DFT results

compound & space group & functional & remark & ΔH$_{mix}$ relative to FePdNi$_{2}$B$_{2}$ (Fmm2) and RuPdNi$_{2}$B$_{2}$ (Fmm2) [meV/atom] \\
\hline
FeRuPd$_{2}$Ni$_{4}$B$_{4}$ & Amm2, orthorhombic & BEEF-vdW & doubtful: it includes the strain energy of another functional's geometry & 5.428 \\